| formula | symmetry | system | method | remark | result |
|---|---|---|---|---|---|
| diamond cubic Si | Fd-3m | Au on Si's site next to Se on Si's site, charge +1, spin 1, about C3v symmetry, nucleus: Se with 3 Si at 2.42 to 2.43 Å and 1 Au at 2.74 Å, part of the defect, 2.74 Å from the atom with the most spin | HSE06 | the ground state is unsure; the isotropic part lacks core polarization; in a test radical the isotropic part was over 25% off the all-electron value | Fermi contact hyperfine parameter a of ⁷⁷Se -16.9 MHz; ⁷⁷Se dipolar hyperfine constant T (A∥ = A_iso + 2T) -2.16 MHz |
| a-InZnO (In:Zn = 2:1) | - | O atom (of a hydroxyl; neighbours Zn at 1.99 Å (which has 4 O), In at 2.30 Å (6 O), In at 2.46 Å (6 O); H at 0.983 Å; 0.98 Å from the defect) at interstitial H (charge +1; as a hydroxyl; nearest metals Zn at 2.4 Å, Zn at 2.6 Å, In at 2.7 Å, In at 2.9 Å and In at 2.9 Å) | LAK ΔSCF on r2SCAN geometries | a learned potential made the glass; without the cell's charged background, about 0.2 eV higher per unit of positive charge | O 1s binding energy relative to the average for oxygen in the defect-free film 1.99 eV |
| monoclinic ZrO₂ | - | nearest-neighbor V_O–La_Zr pair, charge -2, spin 1/2, on the O site with 3 Zr at a mean 2.09 Å, about C1 symmetry, nucleus: Zr with 7 O at 2.06 to 2.26 Å, 3.55 Å from the atom with the most spin | r2SCAN on HSE06 geometries | - | spin density integrated over the atom's Voronoi cell 0.010 electrons |
| amorphous SiO2 with 4.1 OH per nm² | - | reaction O-H* + O-SiHMe(OEt)* → (O)2SiHMe* + EtOH (later ligand exchange; following O-H* + SiHMe(OEt)2 → O-SiHMe(OEt)* + EtOH; the grafted Si is bonded to one O of the surface), 1.45 nm² cell | transition-state theory on rev-vdW-DF2//r2SCAN+rVV10 | r2SCAN+rVV10 missed its lab check on barriers; one patch of a glass that a learned potential made; the reference surface relaxed to a lower form | log10 of the barrier-crossing rate constant (k in s⁻¹) at 100 °C -4.7; log10 of the barrier-crossing rate constant (k in s⁻¹) at 200 °C -1.2; log10 of the barrier-crossing rate constant (k in s⁻¹) at 300 °C 1.0; log10 of the barrier-crossing rate constant (k in s⁻¹) at 400 °C 2.6 |